Simulation summary

Formula, Space group, Method, Result, measured
ScOBr, P4/nmm, r2SCAN+D4, mass per unit volume 4.29 g/cm3; E_compound − E_competing phases 42 meV atom⁻¹, -
rock-salt InTe, -, r2SCAN+rVV10, mass per unit volume 6.79 g/cm3; E_compound − E_competing phases 48 meV atom⁻¹; cohesive energy 2.97 eV/atom; N(EF) 0.45 per eV per atom, "InTe (tetragonal, I4/mcm): density 6.29 g/cm³"
rhombohedral NaInSe2, R-3m, r²SCAN, mass per unit volume 5.10 g/cm3; E_compound − E_competing phases -45 meV atom⁻¹; cohesive energy 3.14 eV/atom, -
KCdAs, P63/mmc, r2SCAN+rVV10, mass per unit volume 4.33 g/cm3; E_compound − E_competing phases 33 meV atom⁻¹; cohesive energy 2.29 eV/atom, -